At the DFT (PBEsol) level, the cobalt germanide Co3Ge2 (Pnma, orthorhombic) shows a B0 of 205 GPa.